A Hᵢ center in KPrF₄ in #62 was studied in the study of a defect (r2SCAN+rVV10, against HSE06's band edges), where its energy of formation of the defect with the Fermi energy at the gap centre, in the growth limit that favours it equals 1.35 eV.

Ge on P's site in MgBeSi2P4 in I-4 was studied in the study of a defect (r2SCAN, against HSE06's band edges), where its energy of formation of the defect with the Fermi energy at the gap centre, in the growth limit that favours it equals 1.39 eV and its ΔHf of the defect at EF = E_VBM + Eg/2 on its energetically preferred site, in its most favorable growth limit equals 1.39 eV.

A Mgᵢ center in AuO in #12 was studied in the study of a defect (r2SCAN+rVV10, against HSE06's band edges), where its energy of formation of the defect with the Fermi energy at the gap centre, in the growth limit that favours it equals 2.52 eV and its interstitial formation energy at mid-gap (elemental reference) equals -3.38 eV.

Within the study of a defect (r2SCAN, against HSE06's band edges), interstitial Au in Mg2GeO4 in Fd-3m is found to have an energy of formation of the defect with the Fermi energy at the gap centre, in the growth limit that favours it of 7.58 eV and an interstitial formation energy at mid-gap (elemental reference) of 7.58 eV.

A Ni(B) center in B in #58 was studied in the study of a defect (r2SCAN, against HSE06's band edges), where its energy of formation of the defect with the Fermi energy at the gap centre, in the growth limit that favours it equals 1.79 eV.

Within the study of a defect (r2SCAN, against HSE06's band edges), a V(O) center in Bi₂Mg₄O₉ in #165 is found to have an energy of formation of the defect with the Fermi energy at the gap centre, in the growth limit that favours it of 1.41 eV.

An Iᵢ center in wurtzite InP was studied in the study of a defect (r2SCAN+rVV10, against HSE06's band edges), where its energy of formation of the defect with the Fermi energy at the gap centre, in the growth limit that favours it equals 4.18 eV and its interstitial formation energy at mid-gap (elemental reference) equals 3.12 eV.

Within the study of a defect (r2SCAN+rVV10, against HSE06's band edges), interstitial H in SrSCl in Immm is found to have an energy of formation of the defect with the Fermi energy at the gap centre, in the growth limit that favours it of 1.74 eV.

Within the study of a defect (r2SCAN, against HSE06's band edges), a Mg(Si) center in 6H-SiC in #186 is found to have an energy of formation of the defect with the Fermi energy at the gap centre, in the growth limit that favours it of 3.39 eV.

Within the study of a defect (r2SCAN, against HSE06's band edges), a Feᵢ center in Al₂SnO₅ in #63 is found to have an energy of formation of the defect with the Fermi energy at the gap centre, in the growth limit that favours it of 0.38 eV and an interstitial formation energy at mid-gap (elemental reference) of 0.30 eV.

Within the study of a defect (r2SCAN, against HSE06's band edges), a Co(Al) center in zinc blende AlP is found to have an energy of formation of the defect with the Fermi energy at the gap centre, in the growth limit that favours it of 1.78 eV.

Within the study of a defect (r2SCAN+rVV10, against HSE06's band edges), Sn on Sb's site in wurtzite InSb in P63mc is found to have an energy of formation of the defect with the Fermi energy at the gap centre, in the growth limit that favours it of 0.39 eV.